DFT results

1. clean Pt(111) single-crystal surface, ordered monolayer of the alcohol C12H26O (R-OH → RO* + ½ H2, R = dodecyl), 5 molecules per square nanometre, with 1 in the computational cell: BEEF-vdW on rev-vdW-DF2 geometries (remark: not checked against measurements) reaction energy per molecule (from the uncoated surface and the gas, negative if favourable) 0.10 eV, work function of the uncoated surface 5.92 eV